At the DFT (PBEsol) level, CrNi2S4 in Fd-3m shows an E_form of -0.5 eV per atom. At the DFT (PBEsol) level, a film, in (100) orientation, of Hf2Pd (~8 Å thick) shows a length of lattice vector a of 3.259 angstrom, a lattice constant b of 10.63 angstrom, an average nearest-neighbour interatomic distance of 2.777 angstrom and a thickness between the outermost atoms of 6.304 angstrom.